Simulation summary

Zr3TlS (Pm-3m) by r²SCAN -> calculated density 7.54 g/cm3, formation energy ΔE_cp relative to the most competing phases 343 meV atom⁻¹, E_coh 4.94 eV atom⁻¹, N(E_F) 1.06 per eV per atom
LaScZn4 (P6/mmm) by r²SCAN -> calculated density 6.11 g/cm3, formation energy ΔE_cp relative to the most competing phases -14 meV atom⁻¹, N(E_F) 0.62 per eV per atom
alpha-MgPd3 by r²SCAN -> calculated density 9.39 g/cm3, formation energy ΔE_cp relative to the most competing phases -9 meV atom⁻¹, E_coh 3.97 eV atom⁻¹, N(E_F) 0.94 per eV per atom
TmZnAsO (P4/nmm) by r²SCAN -> calculated density 8.13 g/cm3, formation energy ΔE_cp relative to the most competing phases -4 meV atom⁻¹
Tm5Cd3 (P4/mmm) by r²SCAN -> calculated density 9.29 g/cm3, formation energy ΔE_cp relative to the most competing phases 32 meV atom⁻¹, N(E_F) 0.66 per eV per atom
BaMn2Ge2 (I4/mmm) by r²SCAN -> calculated density 5.94 g/cm3, formation energy ΔE_cp relative to the most competing phases -61 meV atom⁻¹, E_coh 3.74 eV atom⁻¹, N(E_F) 0.17 per eV per atom
nine-layer rhombohedral BaRuO3 by r²SCAN -> calculated density 6.89 g/cm3, formation energy ΔE_cp relative to the most competing phases -25 meV atom⁻¹, E_coh 5.41 eV atom⁻¹, N(E_F) 0.19 per eV per atom
La3Se4 (I-43d) by r²SCAN -> calculated density 6.45 g/cm3, formation energy ΔE_cp relative to the most competing phases 18 meV atom⁻¹, E_coh 5.43 eV atom⁻¹, N(E_F) 0.97 per eV per atom
CoNi2B (Pnma) by r²SCAN -> calculated density 8.40 g/cm3, formation energy ΔE_cp relative to the most competing phases 55 meV atom⁻¹, E_coh 5.22 eV atom⁻¹, N(E_F) 0.64 per eV per atom
NaCuZrS3 (Cmcm) by r²SCAN -> calculated density 3.87 g/cm3, formation energy ΔE_cp relative to the most competing phases -17 meV atom⁻¹, E_coh 4.67 eV atom⁻¹
Fe13Pt3 (Pm-3m) by r²SCAN -> calculated density 10.74 g/cm3, formation energy ΔE_cp relative to the most competing phases 9 meV atom⁻¹, E_coh 5.02 eV atom⁻¹, N(E_F) 0.46 per eV per atom
Tb2Pt3Al5 (Cmc2_1) by r²SCAN -> calculated density 9.54 g/cm3, formation energy ΔE_cp relative to the most competing phases 31 meV atom⁻¹, N(E_F) 0.44 per eV per atom